PW6B95-D3(BJ)//ωB97X-D3(BJ) gives the initial complex of Hf(CH$_{3}$)$_{3}$Cl with Al(CH$_{3}$)$_{3}$ on the gas-phase ligand-exchange pathway to Hf(CH$_{3}$)$_{4}$ + Al(CH$_{3}$)$_{2}$Cl (calculated as a singlet) (remark: not checked against measurements) a H$_{rel}$ (298 K, separated reactants as zero) of -77.6 kJ mol⁻¹.
DFT (r2SCAN) gives a Ga atom (with a share of the trapped electrons; neighbours O at 1.87, 1.89 and 1.97 Å; nearest metal Ga at 2.43 Å; 3.09 Å from the defect) at interstitial H (charge -1; as a hydroxyl; nearest metals Ga at 2.5 Å, Ga at 2.5 Å, Ga at 2.6 Å, Ga at 3.0 Å and Ga at 3.1 Å) in a-Ga-Zn-O (cation ratio Ga:Zn = 2:1) (remark: a learned potential made the glass; metals trap two of the electrons; includes a lasting rearrangement of the glass) a s-electron gain inside the atomic sphere vs. the same atom with no defect of 0.10.
r²SCAN+rVV10 gives one cadmium atom on an unsupported 1H-WS$_{2}$ monolayer with two neighbouring columns of sulfur removed (TS for passing through the sheet) an absolute out-of-plane displacement from the sheet mid-plane of 0.00 angstrom, a Bader charge of Cd of 0.32 e, a μ_Cd (Hirshfeld) of 0.00 μ_B, a net spin magnetization of 0.0 μ_B, a nearest-neighbour Cd–W distance of 2.59 angstrom and a sheet deformation energy of 2.94 eV.
r²SCAN with semicore states predicts that an O atom (bonded to 2 Ga and 2 Zn at 1.93 to 2.15 Å) in amorphous 1:2:1 indium-gallium-zinc oxide (sample 7, generated by quenching, no defect introduced) (remark: such values missed their lab check; a learned potential made the glass) has a ¹⁷O C_Q of -4.21 MHz.
HSE06 ΔSCF on r²SCAN+rVV10 geometries gives a C atom (bonded to 3 H and N; C-N 1.47 Å; one of 2 alike) of intact adsorbed Zr(NMe2)4 on Si(100)-(2×1), with one F on each dimer atom (coverage 0.85 per nm²) (remark: not checked against measurements; at best metastable, as a reacted form is lower) a C 1s BE shift relative to the average over 8 C atoms with 3 H and one N neighbor in free Zr(NMe2)4 molecules of 0.67 eV.
HSE06-D3(BJ)//r²SCAN+rVV10 predicts that the ligand transfer F* + GeCl4 → Cl* + GeFCl3, which hands Cl to a top Zn atom (originally bonded to 4 F and 1 O) on fluorinated (10-10) facet of wurtzite-phase ZnO carrying 11.9 F per square nanometre (A = 1.34 nm² per surface cell) (remark: r2SCAN+rVV10 missed its lab check on barriers; a more strongly bound state lies off this path; the surface is metastable, as it has a lower form) has an effective barrier including desorption, defined as the largest rise from any state to a later state of 0.57 eV.
DFT (r2SCAN) predicts that a Zn atom (bonded to 4 O; 3.07 Å from the defect) at an O vacancy holding one H (charge +1; as H on metal; the missing O was bonded to 4 Zn; nearest metals Zn at 1.7 Å, Zn at 2.0 Å, Zn at 2.2 Å, Zn at 2.7 Å and Zn at 3.2 Å) in a-Ga-Zn-O (cation ratio Ga:Zn = 1:2) (remark: not checked against measurements; a learned potential made the glass; without the cell's charged background, about 0.2 eV higher per unit of positive charge; with the core hole its sign may differ) has a Zn 1s binding energy shift in the initial-state approximation, relative to the Zn mean in the pristine film of 0.02 eV and a change in the atom's initial-state Zn 1s binding energy on introducing the defect of -0.05 eV.
DD-r²SCAN predicts that Mg on C's site next to interstitial C in C (Fd-3m) (in its lowest form at each charge) has a lowest eigenvalue of the elastic dipole tensor in charge state -1, with the Fermi level at the VBM (positive for lattice expansion) of 32.8 eV, an intermediate principal component of the defect elastic dipole in charge state -1, Fermi energy at the valence-band maximum, positive for a defect that expands the host of 46.0 eV and a largest elastic dipole eigenvalue at charge -1, Fermi energy at the valence-band maximum (positive if the lattice expands) of 91.7 eV.
ωB97M-V/SMD//B3LYP-D4 predicts that Ta–O bond cleavage in TaO(OH)$_{2}$-OTaO(OH)$_{2}$ (a cluster model of Ta$_{2}$O$_{5}$) by H$_{3}$PO$_{4}$ in aqueous solution (2 additional explicit H₂O, etchant at 1 mol L⁻¹, path starting with binding of the new group at the metal center) (remark: this method missed its lab check; includes the metal's uptake of water; the metal may hold too few waters; forms with a further bridge, which can be much lower, were left out) has an electronic energy of the reactant complex relative to the isolated reactants of -122.4 kJ mol⁻¹, a relative electronic energy of TS1 (Ta–O bond forming, separated reactants = 0) of -124.0 kJ mol⁻¹, an electronic energy change from the separated reactants to the first intermediate (metal bearing a new group other than water, bond still intact) of -165.6 kJ mol⁻¹, an electronic energy of the second transition state (formation of the Ta–O bond) with respect to the isolated reactants of -165.4 kJ mol⁻¹, an electronic energy of the second intermediate (bond intact, new non-water ligand on the metal) relative to separated reactants of -195.1 kJ mol⁻¹ and an electronic energy of the tantalum–oxygen bond cleavage transition state (TS3) referenced to the infinitely separated reactants of -126.9 kJ mol⁻¹.
r²SCAN on r²SCAN+rVV10 geometries predicts that a free-standing (010) film of 6 cation layers cut from polar orthorhombic (Pca21) HfO2 (polar axis c, 2×1 cell, bare, doped with 1 Ti for Hf per 53 Å² cell, dopants in the middle layers) (remark: not checked against measurements) has an energy to dissolve rutile TiO$_{2}$ in the host and precipitate monoclinic HfO$_{2}$ of 0.091 eV per Ti.
DFT (r2SCAN) gives an In atom (bonded to 6 O; 2.30 Å from the defect) at an O vacancy (charge +2; the missing O was bonded to 1 In and 3 Zn; nearest metals Zn at 2.3 Å, In at 2.3 Å, Zn at 2.6 Å, Zn at 2.7 Å and Zn at 2.7 Å) in a-In-Zn-O (cation ratio In:Zn = 1:3) (remark: not checked against measurements; a learned potential made the glass; without the cell's charged background, about 0.2 eV higher per unit of positive charge; with the core hole its sign may differ) an In 1s binding energy shift in the initial-state approximation, relative to the In mean in the pristine film of 0.37 eV and a change in the atom's initial-state In 1s binding energy on introducing the defect of 0.04 eV.
hybrid DFT (HSE06) gives an extra hydrogen atom in an interstitial position near the SiO$_{2}$/SiC(11-20) boundary (4H polytype) (d = 6.8 Å into 4H-SiC (interface 1), q = +1: 1 C + 1 Si bonded, q = -1: 4 Si bonded) (remark: one site in one model; a metastable level; this method missed its lab check; includes rebonding) an optical charge-transition level from charge 0 to +1, relative to the 4H-SiC VBM of -0.19 eV, an E$_{rel}$ (q: 0 → +1, after the vertical transition) of 2.59 eV and a mass-weighted displacement ΔQ between charge states +1 and 0 of 1.8 amu^½ Å.
optB88-vdW//rev-vdW-DF2 predicts that the reaction IrCp(CO)2* → Ir(cyclo[CCHCHCHCH])(CO)2* + H* on Ir(111) precovered with 5.0 O per nm² (1.61 nm² cell) (remark: the same calculation in rev-vdW-DF2 missed its lab check on clean surfaces' barriers; an adsorbate's ring lies on the surface, and has nearly left its metal) has a transition-state energy relative to the adsorbed reactant of 0.68 eV.
ωB97M-V/C-PCM//B3LYP-D4 predicts that the aqueous cleavage of the Si-O bond of SiH3-OH by acid hydrolysis with H3O⁺ (3 further explicit waters, etchant at 1 mol/L, associative path) (remark: this method missed its lab check; in ωB97M-V/SMD it lies below a neighboring minimum, so is no barrier from that side; probably too high, as the hydronium must stay beside the bond) has a Gibbs energy of activation for TS1 measured from the separated reactants (Si-O formation and H transfer, 25 °C) of 36.4 kJ mol⁻¹ and a Gibbs energy of the Si–O cleavage/H-transfer transition state TS2 at 25 °C relative to the reactants at infinite separation of 41.3 kJ mol⁻¹.
DFT (r2SCAN) predicts that the $\mathrm{N_{O}}$–$\mathrm{H_{i}}$ center in alpha-quartz SiO$_{2}$ (total spin moment of 1 μB in the -1 charge state and 0 μB in the -2 charge state, with a metastable structure in the -2 charge state) (remark: one charge is never the lowest (negative U); the pair isn't bound at some charges) has a mass-weighted displacement ΔQ between charge states -1 and -2 of 3.99 amu^½ Å and a maximum ionic displacement between the -1 and -2 charge states of 0.86 angstrom.
HSE06 on r²SCAN geometries gives an O atom (bonded to 2 In and 1 Ga; 3.22 Å from the defect) at an O vacancy (charge 0; the missing O was bonded to 1 In and 2 Ga; nearest metals Ga at 1.5 Å, In at 1.9 Å, Ga at 2.4 Å, Ga at 3.3 Å and Ga at 3.7 Å) in amorphous 2:3:1 indium-gallium-zinc oxide (remark: such values missed their lab check; a learned potential made the glass) a ¹⁷O C_Q of 5.19 MHz.